Calculated properties

With harmonic transition-state theory on optB88-vdW//rev-vdW-DF2, we obtain for decomposition of adsorbed CH3C(O)2CC(O)O to adsorbed CH3C(O)O and adsorbed CC(O)O on the Rh(100) surface (remark: the same calculation in rev-vdW-DF2 missed its lab check on barriers) a decadic logarithm of the forward rate coefficient in s⁻¹ at 200 °C of 6.5, a decadic logarithm of the forward rate coefficient in s⁻¹ at 300 °C of 7.8, a decadic logarithm of the forward rate coefficient in s⁻¹ at 400 °C of 8.7 and a log10 of the reverse rate coefficient in s⁻¹ per surface site at 300 °C, for unit coverages of the reacting species of -1.7.
With HSE06 ΔSCF on r²SCAN geometries, we obtain for an O atom (of a hydroxyl; neighbours In at 2.24 Å (which has 5 O), In at 2.25 Å (6 O), In at 2.26 Å (5 O); H at 1.023 Å; 1.02 Å from the defect) at an O vacancy holding two H (charge +2; as one H on metal and a hydroxyl; the missing O was bonded to 2 In and 2 Zn; nearest metals In at 1.9 Å, Zn at 2.1 Å, Zn at 2.2 Å, In at 2.6 Å and Zn at 3.7 Å) in a-In–Ga–Zn–O with cation ratio In:Ga:Zn = 5:1:3 (remark: a learned potential made the glass; without the cell's charged background, about 0.2 eV higher per unit of positive charge) a core-electron binding energy shift ΔCEBE of O 1s from the O mean in the defect-free film of 1.12 eV.
With r2SCAN meta-GGA, we obtain for interfacial Sn in the Ir(111)/Ta-TaN(0001) coincidence interface (Ta-terminated TaN, WC structure type) (one solute atom per 1.02 nm², matched at 16:13 surface cells, rotated by 13.9°, TaN strained by 2.7% and 2.7%) (remark: not checked against measurements; an idealized interface, with no sites tried inside the TaN) a lowest segregation energy, referenced to a substitutional site in bulk Ir (negative values favour segregation) of -0.41 eV.
With PBEsol (partly with r²SCAN force constants) + T-matrix and Boltzmann transport, we obtain for lithium substituting for carbon in 3C-SiC in F-43m, cubic (charge +1, 2 unpaired electrons, Li relaxed off the site, like an interstitial beside a vacancy, no free-carrier scattering, 1e20 defects/cm³) (remark: the same calculation in r2SCAN missed its lab check on dopants that give free carriers; the defect's scattering is probably a little low; leaves out scattering by the defect's spin or reorientation; may not be converged in the phonon mesh; from a small supercell, whose images affect the defect strongly; rough, as an atom is too loosely held to be harmonic; sensitive to a small gap between the defect's levels) a lattice thermal conductivity at 300 K with defect scattering from force-constant changes only of 77.7 W/m·K.
Calculations on the reaction Ti(CH3CH(CH3)O)4* → Ti(CH3CH(CH3)O)3(CH3C(CH3)O)* + H* on Si-terminated C54-TiSi2(111) precovered with 8.8 Si per nm² (1.82 nm² cell) with harmonic transition-state theory on RPBE//rev-vdW-DF2 (remark: the barrier may be too high, as the path starts above the reactants' lowest state; the search may have missed a lower arrangement of the layer; may be too fast, as any rise to the separated fragments isn't counted) yield a log10 of the reaction probability per incident gas molecule at 300 °C of -23.0.
With DD-r²SCAN, we obtain for As on Ga's site in zinc-blende GaP in F-43m (net spin 0 μB at charge +2 and 1 μB at charge +1) (remark: the same atoms are lower as another defect) a generalized coordinate change ΔQ, charge states +2/+1 of 1.45 amu^½ Å and a max. atomic displacement, +2/+1 of 0.10 angstrom.
Calculations on B bound to a monovacancy in Nb in Im-3m, cubic (B next to 11 Nb, including the vacancy's formation, B taken from α-rhombohedral B) with r²SCAN+rVV10 on rescaled r²SCAN geometries (remark: not checked against measurements) yield a solution energy E_sol excluding zero-point energy of 1.40 eV.
Calculations on iridium substituting for titanium in rutile (TiO2) (net spin 3 μB at charge +2 and 2 μB at charge +1) with DD-r²SCAN (remark: depends on the cell's size) yield a generalized coordinate change ΔQ, charge states +2/+1 of 1.59 amu^½ Å and a max. atomic displacement, +2/+1 of 0.09 angstrom.